formula; space group; functional; result
La₂NS; No. 166; r²SCAN; "principal EFG component Vzz at the La site 0.11 ×10²¹ V/m²; La quadrupolar asymmetry parameter ηQ 0.00; modulus of the lanthanum nuclear quadrupole coupling e²Qq/h 0.539 MHz; maximum lanthanum nuclear quadrupole resonance (NQR) frequency 0.115 MHz; principal EFG component Vzz at the N site 0.29 ×10²¹ V/m²; N quadrupolar asymmetry parameter ηQ 0.00"
YScO2; R-3m; r²SCAN; "principal EFG component Vzz at the O site -1.78 ×10²¹ V/m²; O quadrupolar asymmetry parameter ηQ 0.00; modulus of the oxygen nuclear quadrupole coupling e²Qq/h 1.10 MHz; maximum oxygen nuclear quadrupole resonance (NQR) frequency 0.331 MHz"